Task: estimate the DFT-r2SCAN result for Sr2ZnIrO6 (strontium zinc iridium oxide) [I4/m].
Answer: incompressibility 150 GPa

Q: What does DFT-r2SCAN give for TiNb2Al [P4/mmm]?
A: The dNN(Nb–Nb) is 2.77 angstrom and the minimum Ti–Al interatomic distance is 2.77 angstrom.

Q: What does r2SCAN+rVV10 shifted to the HSE06 gap give for NaNbTe2 (sodium niobium telluride) [P63/mmc]?
A: The RI at 589 nm (polarization ⊥ c) is 3.45 and the real part of the refractive index for E ∥ c at 589 nm is 3.05.

Q: What does r2SCAN+rVV10 give for Cs2Au2SnS4 (cesium gold tin sulfide) [Fddd]?
A: The rate of change of the band gap with pressure is -61.3 meV/GPa, the calculated change in band gap per unit volumetric strain is 1.15 eV, the calculated volume deformation potential of the minimum direct band gap is 0.21 eV and the bulk modulus of elasticity is 18.8 GPa.

Q: What does r2SCAN+rVV10 give for Ba4SbAsBr2 [P2/m]?
A: The ΔEf is -1.83 eV atom⁻¹.

Q: What does r2SCAN+rVV10 give for GaNH2 [P3m1]?
A: The average QTAIM atomic volume of Ga is 11.0 Å3, the average QTAIM atomic volume of N is 14.6 Å3 and the average QTAIM atomic volume of H is 7.5 Å3.

Task: estimate the DFT-r2SCAN result for intermetallic CrRu4Ga3 [I4/mmm].
Answer: number of 3d electrons per chromium atom in filled states 4.8, occupied Cr 3d band centre relative to EF -1.89 eV, number of 4d electrons per ruthenium atom in filled states 7.4, occupied Ru 4d band centre relative to EF -2.22 eV, number of 4s electrons per gallium atom in filled states 1.0 and occupied Ga 4s band centre relative to EF -7.35 eV

Q: What does DFT-r2SCAN give for CsRa2BiO5 (cesium radium bismuth oxide) [Immm]?
A: The average volume per atom is 20.5 Å³ per atom.

Task: estimate the r2SCAN shifted to the HSE06 gap result for Cs3Ac(AsO4)2 [P-3m1].
Answer: direct optical absorption onset E_onset at 1 μm⁻¹ 6.69 eV, calculated absorption onset relative to the band gap 1.06 eV, direct optical absorption onset E_onset at 10 μm⁻¹ 7.01 eV, optical absorption coefficient for vertical transitions at a wavelength of 589 nm 0.00 per μm and photovoltaic efficiency limit of a 0.5 μm film from direct optical transitions 0.0 %

Q: What does DFT-r2SCAN give for Na2PtS2 [Cmc21]?
A: The incompressibility is 45 GPa.

Task: estimate the DFT-r2SCAN result for delta-yttrium disilicate [Pnma].
Answer: me*[010] 0.46 m₀, electron effective mass along c 0.51 m₀ and electron effective mass along a 0.51 m₀

Q: What does r2SCAN+rVV10 give for Na3Sc2SbTe6 [C2/m]?
A: The hull distance is 2 meV atom⁻¹, the E_coh is 3.59 eV atom⁻¹, the D_calc is 4.93 g/cm³ and the DFT+SOC formation energy is -1.105 eV atom⁻¹.